First-principles data

Zr3S5Te, two-dimensional structure; PBE; E_vac − E_CBM 5.09 eV
RuCo3Si4 in R3, -2% biaxial strain in the (0001) plane; PBE; D(E) averaged from about 0.2 eV below to about 0.2 eV above E_F 0.526 states/eV per atom; spin polarisation in the vicinity of the Fermi level -39.00 %; maximum local spin moment 0.284 Bohr magnetons; energy relative to the unstrained structure 11.30 meV per atom; average in-plane stress (σ_xx + σ_yy)/2 (tensile > 0) -8.025 GPa